Q: What does transition-state theory on RPBE with PBEsol's prefactor give for a single Cu adatom on the Ru(0001) surface whose outermost layer is one-quarter Si (remark: not checked against measurements; the added element's arrangement is assumed; only a scale, as the barrier is under 3 kT)?
A: The rate per path of hopping in the easiest direction (400 °C) is 1.5e+11 s⁻¹.